Calculated properties

GGA-PBEsol run on Mn2SeSO8 in Amm2 finished: hole mass (harmonic mean over directions) = 1.146 m_e, largest spin moment on one atom = 4.035 μB, energy of mixing from MnSO4 and MnSeO4 in the Cmcm structure = 5.752 meV/atom
GGA-PBEsol run on Mn3Fe3Co in R3m, (11-20) slab, 4.9 Å slab (remark: not the ground state; doubtful) finished: surface energy = 3.2 J/m²
r²SCAN run on Be2Si2PAs3 in C2, Ge substituting for As (site 2 of 2), 1 out of 24 finished: lattice constant a = 11.77 Å, lattice constant b = 5.280 Å, lattice constant c = 5.279 Å, change in volume per atom = 0.049 %
OFR2 run on SrNb6Sn6 in P6/mmm, neutral Sn vacancy (site 3 of 3), 26-atom cell, from the pure elements finished: formation energy = 3.2 eV
HSE run on Sr2Zn3 in Cmce, (110) slab, 7.4 Å slab finished: work function = 2.7 eV
LDA run on SiC, P substituting for Si in a sheet, doped with 6.25% phosphorus finished: net spin moment of the cell = 1 μB, largest spin moment on one atom = 0.199 μB
GGA-PBEsol run on HfCrAl4 in Pmma, Sc substituting for Hf, 25% Sc finished: lattice constant a = 7.635 Å, lattice constant b = 3.919 Å, lattice constant c = 6.564 Å, mean distance from the doped site to its 13 nearest neighbours = 3.076 Å, change in volume per atom = 0.692 %
SOGGA run on MnCo2Ge in Fm-3m, Fe substituting for Mn, 1 out of 8 (remark: doubtful: the average over energy may be far from the value at the Fermi level itself, and can even change the other way) finished: spin polarisation near the Fermi level = 46.64 %
r2SCAN+D3(BJ) run on TaPt2SSe5 in P3m1, neutral Se vacancy (site 5 of 5), 36-atom cell finished: mean outward shift of the defect site's first shell of neighbours = 0.025 Å, largest shift of a host atom = 0.077 Å
GGA-PBEsol run on Sc2MoGa5 in I4mm finished: volume = 16 Å³ per atom
GGA-PBEsol run on Ti2Mo6CN3 in C2 finished: density of states within about 0.4 eV of the Fermi level = 0.479 states/eV per atom
AM05 run on Ag2CO3 in P-6, Si substituting for C (site 1 of 3), 1 out of 6 (remark: doubtful: it includes the strain energy of another functional's geometry) finished: substitution energy = -1.8 eV